Compound  Case  Functional  Remark  Result
a-InGaZnO$_4$ (low density, 4.75 g/cc)  O atom (bonded to 1 In and 2 Ga at 1.83 to 2.15 Å), non-defective cell, melt-quench realization 8  LAK on r²SCAN geometries  such values missed their lab check; a learned potential made the glass  nuclear quadrupole coupling constant C_Q of ¹⁷O 4.55 MHz
amorphous multicomponent oxide with In, Ga and Zn cations in a mole ratio of 2:1:1  O atom (bonded to 2 In, 1 Ga and 1 Zn; 3.29 Å from the defect) at interstitial H (charge +1; as a hydroxyl; nearest metals Zn at 2.4 Å, Ga at 2.5 Å, In at 2.7 Å, Zn at 2.8 Å and Ga at 3.1 Å)  LAK on r²SCAN geometries  such values missed their lab check; a learned potential made the glass  nuclear quadrupole coupling constant C_Q of ¹⁷O 2.33 MHz
amorphous multicomponent oxide with In, Ga and Zn cations in a mole ratio of 1:3:2  O atom (bonded to 1 In, 1 Ga and 2 Zn at 1.94 to 2.30 Å), non-defective cell, melt-quench realization 5  HSE06 on r²SCAN geometries  such values missed their lab check; a learned potential made the glass; the sign means little, as η is near 1  nuclear quadrupole coupling constant C_Q of ¹⁷O 2.16 MHz
amorphous indium zinc oxide with an atomic In:Zn ratio of 1:3  O atom (bonded to 2 In and 2 Zn at 1.95 to 2.25 Å), non-defective cell, melt-quench realization 1  r²SCAN  such values missed their lab check; a learned potential made the glass  nuclear quadrupole coupling constant C_Q of ¹⁷O 3.75 MHz; η$_Q$ 0.23
amorphous multicomponent oxide with In, Ga and Zn cations in a mole ratio of 1:1:4  O atom (bonded to 2 In, 1 Ga and 1 Zn; 3.93 Å from the defect) at an O vacancy holding two H (charge 0; as two H on metals; the missing O was bonded to 1 In and 3 Zn; nearest metals Zn at 1.9 Å, Zn at 2.1 Å, Zn at 2.3 Å, In at 2.6 Å and Zn at 3.1 Å)  LAK on r²SCAN geometries  such values missed their lab check; a learned potential made the glass  nuclear quadrupole coupling constant C_Q of ¹⁷O 3.45 MHz
amorphous indium zinc oxide with an atomic In:Zn ratio of 1:2  O atom (bonded to 2 In and 2 Zn; 3.57 Å from the defect) at an O vacancy (charge 0; the missing O was bonded to 2 In and 2 Zn; nearest metals In at 1.5 Å, Zn at 1.9 Å, In at 2.6 Å, Zn at 3.0 Å and Zn at 3.0 Å)  LAK on r²SCAN geometries  such values missed their lab check; a learned potential made the glass  nuclear quadrupole coupling constant C_Q of ¹⁷O -2.49 MHz
amorphous In-Zn oxide (In:Zn = 5:1)  O atom (bonded to 4 In at 2.07 to 2.33 Å), defect-free, quenched sample 2  LAK on r²SCAN geometries  such values missed their lab check; a learned potential made the glass  nuclear quadrupole coupling constant C_Q of ¹⁷O 2.79 MHz
amorphous In-Ga-Zn oxide (In:Ga:Zn = 5:1:6)  O atom (bonded to 1 In and 3 Zn; 3.01 Å from the defect) at an O vacancy holding one H (charge -1; as H on metal; the missing O was bonded to 1 In, 1 Ga and 1 Zn; nearest metals Ga at 1.6 Å, In at 2.2 Å, Zn at 2.9 Å, In at 3.3 Å and In at 3.5 Å)  HSE06 on r²SCAN geometries  such values missed their lab check; a learned potential made the glass; it may ionize in a larger cell; metals trap two of the electrons, and in HSE06 such forms are almost never as stable as charge +1  nuclear quadrupole coupling constant C_Q of ¹⁷O 1.59 MHz